{"formula": "self-trapped holes (a peroxide at charge +2) in amorphous In-Ga-Zn oxide (In:Ga:Zn = 2:1:1)", "case": "on atoms within a few Å of an O site at the top of the valence band, originally bonded to Ga at 1.88 Å, Zn at 1.88 Å, Zn at 1.91 Å", "xc": "DD-PBE0", "remark": "a learned potential made the glass; not checked against measurements, and a related check on crystals missed; one site in one model", "transition level below conduction band (+2/0) [eV]": 1.96, "transition level above valence band (+2/0) [eV]": 1.24}
{"formula": "nitrogen substituting for oxygen in amorphous InGaZnO4", "case": "parent site O, CN = 4: Ga (2.02 Å), In (2.11, 2.16, 2.29 Å)", "xc": "HSE06", "remark": "a learned potential made the glass; not checked against measurements, and a related check on crystals missed; a single hole may be bound too weakly; one site in one model; includes a lasting rearrangement of the glass", "transition level below conduction band (+1/0) [eV]": 0.74, "transition level above valence band (+1/0) [eV]": 1.91}